Calculated properties

With r²SCAN+rVV10, we obtain for Cu (001) on B-terminated Ta₂B (001) (CuAl2 type) a work of separation W_sep of 3.91 J m⁻², a work of adhesion Wad (at most 2γ_metal) of 3.91 J m⁻², a contact angle of 20 degrees and a film–substrate separation of 1.36 Å.
With r²SCAN+rVV10, we obtain for Pt3Sn(111) on RuB2(210) (ruthenium diboride structure) a work of separation W_sep of 3.27 J m⁻², a work of adhesion Wad (at most 2γ_metal) of 3.27 J m⁻² and a film–substrate separation of 1.27 Å.
Calculations on MgO (100) [Fm3̄m] on top of ErNiSb (100) [F4̄3m] with r²SCAN+rVV10 yield a work of separation W_sep of 0.81 J m⁻², a minimum atom–atom distance between film and substrate of 2.00 Å and an interface dipole Δ of -1.38 eV.
Calculations on TeO₂ (100) [P4₁2₁2] on top of PtS (112) [P4₂/mmc] with r²SCAN+rVV10 yield a work of separation W_sep of 0.91 J m⁻², a minimum atom–atom distance between film and substrate of 2.13 Å and an interface dipole Δ of -1.41 eV.
Calculations on Ir (111) on LaGaO₃ (120) (orthorhombic perovskite type) with r²SCAN+rVV10 (remark: this method failed a lab check: a work of adhesion's change between two substrates) yield a work of separation W_sep of 1.51 J m⁻², a work of adhesion Wad (at most 2γ_metal) of 1.51 J m⁻² and a contact angle of 119 degrees.
Calculations on Pnma LaLuO3(100) on F-43m CdS(110) with r²SCAN+rVV10 yield a work of separation W_sep of 1.17 J m⁻², a minimum atom–atom distance between film and substrate of 2.18 Å and an interface dipole Δ of -0.95 eV.
With r²SCAN+rVV10, we obtain for GeSb₂Te₄ (0001) [R3̄m] on top of GeTe (112̄0) [R3m] a work of separation W_sep of 0.31 J m⁻², a minimum atom–atom distance between film and substrate of 3.32 Å and an interface dipole Δ of -0.08 eV.
With r²SCAN+rVV10, we obtain for F-43m BP(110) on I41/a SrAu2O4(112) a work of separation W_sep of 3.20 J m⁻², a minimum atom–atom distance between film and substrate of 1.39 Å and an interface dipole Δ of -1.15 eV.
With r²SCAN+rVV10, we obtain for Ir₃Si₄ (100) [Pnma] on top of BaB₂Se₆ (001) [Cmce] (remark: this method failed a lab check: work of separation) a work of separation W_sep of 1.14 J m⁻².
Calculations on Rh (100) [Fm3̄m] on top of TiAl (110) [P4/mmm] with r²SCAN+rVV10 yield a work of separation W_sep of 5.14 J m⁻², a minimum atom–atom distance between film and substrate of 2.31 Å and a work function difference (film minus the substrate) of 1.00 eV.
With r²SCAN+rVV10, we obtain for HfH₂ (101) [I4/mmm] on top of CeO₂ (111) [Fm3̄m] (remark: this method failed a lab check: work of separation) a work of separation W_sep of 1.93 J m⁻².
Calculations on Ca₂ZnN₂ (110) [I4/mmm] on top of La₂SiO₅ (010) [P2₁/c] with r²SCAN+rVV10 yield a work of separation W_sep of 0.98 J m⁻², a minimum atom–atom distance between film and substrate of 2.27 Å and an interface dipole Δ of -0.17 eV.